HSE predicts that a neutral Ta-on-Nb antisite in Ta4NbMo3 [Pmmm] (32-atom cell) has a density of states within about 0.4 eV of the Fermi energy of 0.793 states/eV per atom. r²SCAN predicts that Sn replacing Ir (Sn_Ir) in L10 IrV [P4/mmm, tetragonal] (site fraction 1/16) has a density of states within about 0.4 eV of the Fermi energy of 0.874 states/eV per atom.